Computed values

r2SCAN run on Nb3Mo/a-HfO2 (remark: a learned potential made the glass; this method failed a lab check: effective work function on HfO₂) finished: gate electrode EWF = 3.753 eV
r2SCAN run on Ni3Sb on amorphous SiO2 (remark: a learned potential made the glass) finished: gate electrode EWF = 4.312 eV, vacuum work function of the electrode cleaved from the insulator = 4.512 eV, rigid work of separation = 0.073 J m-2
r2SCAN run on Ba/a-ZrO2 (remark: a learned potential made the glass; this method failed a lab check: effective work function on HfO₂) finished: gate electrode EWF = 3.589 eV
r2SCAN run on Al3W/a-HfO2 (remark: a learned potential made the glass; this method failed a lab check: effective work function on HfO₂) finished: gate electrode EWF = 3.453 eV
r2SCAN run on largely disordered LuW/a-ZrO2, with 4.5 O/nm² at the interface (remark: a learned potential made the glass; this method failed its lab check) finished: gate electrode EWF = 3.446 eV
r2SCAN run on Mn3Co/a-SiO2 (remark: a learned potential made the glass) finished: gate electrode EWF = 4.301 eV, vacuum work function of the electrode cleaved from the insulator = 4.521 eV, rigid work of separation = 0.924 J m-2
r2SCAN run on largely disordered Hf3Be on amorphous HfO2 with 7 O/nm² between them (remark: a learned potential made the glass; this method failed its lab check) finished: gate electrode EWF = 3.522 eV
r2SCAN run on crystalline NbAlC2/a-Al2O3, with 4.5 O/nm² at the interface (remark: a learned potential made the glass; this method failed its lab check) finished: gate electrode EWF = 4.102 eV